Computed values

Crystal  Case  Functional  Remark  IR intensity per cell summed over both in-plane directions [km/mol]
α-cristobalite SiO2(101) with 4.9 single silanols per nm²  band of the bend of OH bonded to Si (mixed with the Si-O stretch of OH bonded to Si; motion of the slab's own bonds; the higher in wavenumber of 2 such; one mode per cell) at the reacting site after the step O-HfCl3* + H2O2 → O-HfCl2(OOH)* + HCl (earlier: HfCl4 binds at O-H and loses Cl as HCl), 1.6 nm² cell  PBEsol  not checked against measurements; the product may have lower forms; rough, from few k-points  34